{"formula": "a-InGaO (In:Ga = 1:1)", "case": "O atom (bonded to 3 Ga; 3.28 Å from the defect) at interstitial H (charge -1; as a hydroxyl; nearest metals Ga at 2.4 Å, In at 2.5 Å, In at 2.6 Å, Ga at 3.1 Å and In at 3.2 Å)", "xc": "HSE06 on r2SCAN geometries", "remark": "such values missed their lab check; a learned potential made the glass; metals trap two of the electrons, and in HSE06 such forms are almost never as stable as charge +1; includes a lasting rearrangement of the glass", "quadrupole coupling C_Q of ¹⁷O [MHz]": 5.19}
{"formula": "wurtzite aluminium nitride", "sg": "P63mc", "case": "S_{N}-C_{N} pair, q = 0", "xc": "r²SCAN", "Bader charge of Al (one atom 4.3 Å from the defect's centre) [e]": 2.40, "Bader charge of N (mean over 4 atoms 4.5 Å from the defect's centre) [e]": -2.40, "Bader charge of N (one atom 6.3 Å from the defect's centre) [e]": -2.41}
{"formula": "magnesium-doped ZnS, hexagonal BN-like polymorph with planarity enforced, 41.7% cation-site doping", "case": "zero pressure, one Zn28Mg20S48 SQS", "xc": "r²SCAN", "remark": "not checked against measurements", "energy relative to the wurtzite phase [meV per formula unit]": 236.6}
{"formula": "S diffusing along the (11-24)[1-100] STGB of hcp Ru", "xc": "PBEsol", "remark": "the same calculation in r2SCAN missed its lab check", "migration barrier of the pair of substitutional S and a vacancy on Ru sites (along [1-100]) [eV]": 2.39, "migration barrier of the S interstitial or interstitialcy (along [1-100]) [eV]": 2.18, "migration barrier of the S interstitial or interstitialcy (along [22-4-3]) [eV]": 2.16}
{"formula": "AlN:Ca,Ti (8.33 and 8.33 cat%, respectively), layered hexagonal structure with the layers fixed flat", "case": "epitaxially strained to the (0001) plane of the wurtzite phase at +3% biaxial strain, single Al40Ca4Ti4N48 SQS", "xc": "r2SCAN+rVV10", "remark": "not checked against measurements", "energy relative to the wurtzite film [meV per formula unit]": 173.2}
{"formula": "zinc blende ZnO with Ga on 4.17% of the cation sites and compensating vacancies on 2.08% of the cation sites", "case": "stress-free, one quasi-random Zn45Ga2O48 cell", "xc": "PBEsol", "remark": "the same calculation in HSE06 missed its lab check", "computed band gap (counting any defect levels) [eV]": 0.5}
{"formula": "isolated Y adatom on Ta(110)", "xc": "transition-state theory on r2SCAN+rVV10", "remark": "this method missed its lab check on barriers; only a scale, as the barrier is under 3 kT", "rate per path of hopping in the easiest direction (100 °C) [s⁻¹]": 9.9e+10, "rate per path of hopping in the easiest direction (250 °C) [s⁻¹]": 2.1e+11, "rate per path of hopping in the easiest direction (400 °C) [s⁻¹]": 3.3e+11}
{"formula": "Zn-site-doped ZnO (P63mc, [V]/([V]+[Zn]) = 2.78%, N_V = 1.2×10²¹ cm⁻³)", "case": "periodic dopants in the neutral charge state, lattice vectors of the r2SCAN-relaxed undoped host, spin-orbit effects omitted", "xc": "TASK on r2SCAN geometries", "remark": "not checked against measurements", "Fermi level above the conduction band edge (undoped host with as many electrons in jellium) [eV]": 1.150}
{"formula": "pristine GaN(10-10)", "case": "etch step SF6(g) → F (on 1 Ga) + SF5 (on 1 N) (SF6 breaking its S-F bond), A_cell = 0.99 nm²", "xc": "r2SCAN+rVV10", "zero-point correction to the adsorption energy before reaction [eV]": 0.01, "zero-point correction to the reaction energy (from the separated reactants to the product) [eV]": -0.01}
{"formula": "elemental rhodium", "sg": "Fm-3m", "case": "pair of substitutional manganese atoms on the Rh sublattice, spin-up/spin-down pair at r = 2.71 Å, sites 2.69 Å apart in the undistorted lattice, 4 matrix atoms neighbouring both, periodic cell of 108 sites", "xc": "r²SCAN", "change in the relaxation volume on pairing [Å³]": 0.0, "largest displacement of a host atom [Å]": 0.01, "Bader charge of Mn [e]": 0.85, "shortest Mn-Rh distance [Å]": 2.68, "displacement of Mn off the lattice site [Å]": 0.01}
{"formula": "HfSiO4 on Si(001)", "case": "O atom (bonded to 2 Si at 1.65 Å with an angle of 143°; 1.7 Å from the defect's centre; at the interface) at a Si dangling bond (backed by two Si and one O) (charge 0; spin moment 1 μB; 0.6 Å into the Si from the interface) in a stack", "xc": "PBEsol ΔSCF on HSE06 geometries", "remark": "atoms' shifts narrowly missed their lab check; one small model of the interface; the mean of any spin-split line", "core-level O 1s binding-energy shift (relative to the same atom without the defect) [eV]": -0.09}
{"formula": "aminated monoclinic HfO2(001), with 3.8 bridging NH2 and 3.8 bridging OH per nm²", "case": "C atom (bonded to H and 2 C) of intact adsorbed acetylacetone (enol), coverage 0.95 per nm²", "xc": "HSE06 ΔSCF on r2SCAN+rVV10 geometries", "remark": "not checked against measurements; the surface is metastable, as it has a lower form; at best metastable, as a reacted form is lower", "core-level C 1s binding-energy shift (relative to C bonded to H and 2 C in gaseous Hacac) [eV]": -0.21}
{"formula": "diffusion of the pair of substitutional Ta and a vacancy on Si sites along the (112)[1-10] symmetric tilt grain boundary in C11b WSi2", "xc": "r²SCAN", "remark": "not checked against measurements", "segregation energy from the same defect in bulk WSi2 (negative if bound) [eV]": -2.84}
{"formula": "bare NiSi(010), in the setting Pnma, whose b is the shortest axis", "case": "C atom (bonded to 3 H and Si; one of 3 alike) of intact adsorbed SiMe3(OH), coverage 0.89 per nm²", "xc": "PBEsol ΔSCF on r2SCAN+rVV10 geometries", "remark": "its lab check passed, but had no case like this; the thin slab distorts; the surface is metastable, as it has a lower form; the hole is probably overscreened in this small cell", "core-level C 1s binding energy (from the Fermi level, calibrated to one measured line) [eV]": 284.69}
{"formula": "a-InGaO (In:Ga = 2:1)", "case": "O atom (of a hydroxyl; neighbours Ga at 2.04 Å (which has 6 O), In at 2.32 Å (5 O), In at 2.39 Å (6 O); H at 0.971 Å; 0.97 Å from the defect) at interstitial H (charge +1; as a hydroxyl; nearest metals Ga at 2.4 Å, In at 2.6 Å, Ga at 2.9 Å, In at 2.9 Å and In at 3.1 Å)", "xc": "HSE06 on r2SCAN geometries", "remark": "such values missed their lab check; a learned potential made the glass", "quadrupole coupling C_Q of ¹⁷O [MHz]": -6.40, "field-gradient asymmetry η": 0.61}
{"formula": "α-quartz SiO2(10-10) with 7.6 vicinal silanols per 100 Å²", "case": "etch step (*O)3SiF + HF(g) + NH3(g) → (*O)2SiF2 + *OH + NH3(g) (HF breaking the Si-O back bond, with NH3 as the proton's relay), A_cell = 1.31 nm²", "xc": "HSE06-D3(BJ)//r2SCAN+rVV10", "remark": "not checked against measurements; the reference surface relaxed to a lower form", "reaction energy (from the separated reactants to the separated products) [eV]": 0.23, "reaction energy (from the separated reactants to the separated products, at the best site found) [eV]": -0.27, "reaction energy (from the separated reactants to the adsorbed products, before desorption) [eV]": -0.13}
{"formula": "Mo3Al", "sg": "Pm-3n", "case": "Mg impurity, Δμi ≤ 0 and vacancy E_f ≥ 0 as the only bounds on the rich limits, no limits from other compounds", "xc": "r²SCAN", "remark": "this method missed its lab check; this route is in doubt", "equilibrium activation energy of diffusion by Mo vacancies, from its most stable site (Mo-rich) [eV]": 7.09, "equilibrium activation energy of diffusion by Mo vacancies, from its most stable site (Al-rich) [eV]": 5.81}
{"formula": "α-NbO2", "sg": "I41/a", "case": "Se on O's site, on the 16f site with 3 Nb neighbours at a mean 2.04 Å", "xc": "r2SCAN with HSE06 band edges", "remark": "a lower state may be missing; a further charge may be stable", "only stable charge [e]": 0.00}
{"formula": "ordered Hf0.5Zr0.5O2", "sg": "P21", "case": "Pb_{Hf} defect, atomically ordered alloy, each species in equilibrium with its pure elemental phase", "xc": "HSE06", "remark": "a hybrid suits this metal reservoir poorly; not checked against measurements", "formation energy with Fermi level in mid gap [eV]": 9.02, "most stable charge with Fermi level in mid gap [e]": 0.00, "formation energy with Fermi level at valence band top (charge 0) [eV]": 9.02, "formation energy with Fermi level at valence band top (charge -2) [eV]": 15.09}
{"formula": "tungsten mononitride", "sg": "Pm-3m", "case": "C at a vacancy trap on the N sublattice, 4-fold W-coordinated C, relative to the defect-free host, chemical potentials of diamond and pure N", "xc": "PBEsol on rescaled r2SCAN geometries", "remark": "not checked against measurements", "solution energy (without zero-point energy) [eV]": 2.38}
{"formula": "bare Co(0001) slab", "case": "Al atom (bonded to C and Cl, and to 3 Co of the surface) of intact adsorbed AlMe2Cl, adsorption density 1.19 nm⁻²", "xc": "PBEsol ΔSCF on r2SCAN+rVV10 geometries", "remark": "its lab check passed, but had no case like this; partly dissociated, with a bond stretched by over 18%; its calibration, in a metal, may not carry over; at best metastable, as a reacted form is lower", "core-level Al 2p3/2 binding energy (from the Fermi level, calibrated to one measured line) [eV]": 73.08}
{"formula": "amorphous In-Zn oxide (In:Zn = 5:1)", "case": "In atom (bonded to 6 O at 2.13 to 2.43 Å), defect-free, quenched sample 7", "xc": "HSE06 on r2SCAN geometries", "remark": "such values missed their lab check, which had only other elements; a learned potential made the glass", "quadrupole coupling C_Q of ¹¹⁵In [MHz]": 187}
{"formula": "the transition state for diffusion of Si into the Pt(111) surface", "case": "2.1 Si atoms/nm², between its most stable site on the surface and that up to 2.15 Å deep", "xc": "rev-vdW-DF2", "remark": "the saddle leads to a state with a displaced host atom", "height of Si above the clean surface's top atoms [Å]": 0.93, "distance from Si to the nearest Pt [Å]": 2.19, "Bader charge of Si [e]": 1.61}
{"formula": "rhenium", "sg": "P63/mmc", "case": "N_{i} defect, NH3 and H2 partial pressures of 1 bar each, compound formation neglected", "xc": "RPBE on rescaled r2SCAN geometries", "remark": "the same calculation in r2SCAN missed its lab check on heats of solution", "log10 of the solubility in N atoms per host atom (100 °C)": -15.2, "log10 of the solubility in N atoms per host atom (400 °C)": -8.0, "log10 of the solubility in N atoms per host atom (800 °C)": -4.4}